Cu1 La2 Ni2 (Immm)
functional: HSE06
mean density of states in a window of roughly ±0.2 eV centred on EF: 0.609 states/eV per atom